r2SCAN meta-GGA gives GeIrNi2 (P4/mmm) a K0 of 237 GPa.